First-principles data

HgI (space group I4/mmm), -3% biaxial strain in the (001) plane, other dimensions held
functional: MGGAC
calculated minimum direct energy gap: 2.641 eV

Co3NiIn12 (space group Amm2, No. 38), P = 1.5 GPa
functional: SG4
near-Fermi-level density of states (DOS, window half-width ≈ 0.4 eV): 0.448 states/eV per atom

BaScPd2Sb2 (space group P-3m1, No. 164)
functional: MACE-MPA-0 (machine-learned potential)
G_VRH: 26.10 GPa
Young's modulus E in the Hill approximation: 68.08 GPa
elastic modulus C11: 119.0 GPa
elastic modulus C12: 48.58 GPa
elastic modulus C13: 32.80 GPa
elastic modulus C33: 74.82 GPa

ordered Hf0.5Zr0.5Ta2MoC3 (space group Pm, No. 6)
functional: r2SCAN
ΔHf: -0.60 eV/atom